First-principles data

Crystal, Case, Method, Remark, Result
C on O's site with added F near the interface of amorphous Al2O3 on amorphous InGaZnO4, 1.2 Å into the amorphous InGaZnO4 from interface 1, r²SCAN, one site in one model; one charge is only metastable; the glass itself may hold the carrier; a nearby site is lower; a lower state of another sort isn't counted; includes a wider rearrangement of the stack; the same calculation in HSE06 missed its lab check, thermodynamic transition level ε(+3/+1) relative to the valence band maximum of amorphous InGaZnO4 2.50 eV
an O vacancy with added S near the interface of amorphous SiO2 on amorphous InGaZnO4 (model 2), 1.7 Å into the amorphous SiO2 from interface 1, TASK, one site in one model; the same calculation in HSE06 missed its lab check, thermodynamic transition level ε(+2/0) relative to the valence band maximum of amorphous InGaZnO4 0.51 eV